- LaZnSi (P-6m2, No. 187), Li dopant on a Zn site, 1 in every 8 substituted: OFR2 (remark: doubtful: it includes the strain energy of another functional's geometry) substitution energy 0.7 eV
- SnGeO4 (Cmmm, No. 65), As dopant on an O site (next to 2 Ge and 1 Sn), 1 in every 16 substituted: HSE06 (remark: doubtful: it includes the strain energy of another functional's geometry) substitution energy 6.8 eV
- Ta (Im-3m), Hf substituting for Ta, 1 in 32: SOGGA11 (remark: doubtful: it includes the strain energy of another functional's geometry) substitution energy 0.4 eV
- 2H-NbS2 (P63/mmc, No. 194), Y dopant on a Nb site, 1 in every 8 substituted: rev-vdW-DF2 (remark: doubtful: it includes the strain energy of another functional's geometry) substitution energy 0.0 eV
- CdI3 (C2, No. 5), Cl dopant on an I site (site 2 of 4), 1 in every 36 substituted: PBEsol substitution energy 0.2 eV
- SiO2 (P1, No. 1), Pd dopant on a Si site (site 2 of 4), 1 in every 8 substituted: r²SCAN substitution energy 10.7 eV
- BaZnSe2 (P42/m, No. 84), Ga dopant on a Zn site, 1 in every 8 substituted: SevenNet-0 (machine-learned potential) substitution energy 0.0 eV
- Cs2PbO2 (P-1, No. 2), K dopant on a Cs site (site 3 of 4), 1 in every 16 substituted: WC (remark: doubtful: it includes the strain energy of another functional's geometry) substitution energy 0.2 eV